| Compound | Space group | Case | Theory | Heat of formation [eV/atom] |
|---|---|---|---|---|
| tetragonal Ba2Pd3O4Cl2 | I4/mmm, no. 139 | - | HSE06 | -1.47 |
| rhombohedral Be2B6ON6 | R-3m, no. 166 | without spin polarization | r2SCAN | -1.18 |